Calculated properties

Formula & Space group & Case & Theory & Electronic DOS in a window of about ±0.4 eV centered on the Fermi energy [states/eV per atom] \\
\hline
tetragonal V-Pd compound V$_3$Pd$_2$ & I4/mmm & neutral v$_{Pd}$, 25-atom cell & PBEsol & 0.935 \\